formula & system & theory & remark & energy required to form the defect in charge state -1 [eV] \\
\hline
oxygen interstitial defect in amorphous In-Ga-Zn oxide of metal composition In:Ga:Zn = 2:3:1 & at a site where it rests at charge 0 as a peroxide ion, with O bonded to Ga at 2.06 Å, Ga at 2.24 Å, In at 2.28 Å, and O bonded to In at 2.19 Å, In at 2.45 Å, Fermi level at the conduction band minimum, against ½O2 & r2SCAN & a learned potential made the glass; not checked against measurements, and a related check on crystals missed; a single hole may be bound too weakly; one site in one model & -0.21 \\